Calculated properties

free film of α-PbO2-type (Pbcn) TiO2, bare, from bulk and surface energies alone; r²SCAN on r²SCAN+rVV10 geometries (remark: the same calculation in r2SCAN+rVV10 missed its lab check; probably wrong, as the bulk phases come out in the wrong order); thickness above which it is more stable than the rutile (P42/mnm) phase (at that phase's density) 11 nm